Calculated properties

formula & space group & theory & ⟨d⟩ from the Cs site to its 4 NNs [angstrom] \\
\hline
CsLaTi$_2$O$_6$ & C2/m & HSE06 & 2.869 \\